formula  system  theory  remark  result
TiN(111), with a full layer of F in the places of the next N  reaction F* + MoO2Cl2 → MoO2FCl2* (bound by one of its O in the place of that F), 0.93 nm² cell  rev-vdW-DF2//r2SCAN+rVV10  not checked against measurements; other bonds change too  reaction energy from the separated reactants to the adsorbed products -0.99 eV
a-HfO2 with an OH site density of 6.7 sites/nm²  tetrakis(dimethylamido)hafnium adsorbed on a full inhibitor layer of benzoic acid (bound by PhCOOH + OH* → C7H5O2* + H2O; 5.0 per nm²), 1.19 nm² cell  transition-state theory on r2SCAN+rVV10  not checked against measurements; one patch of a glass that a learned potential made; with estimated vibrations  log10[k_des,mol (s⁻¹)] at 150 °C 11.6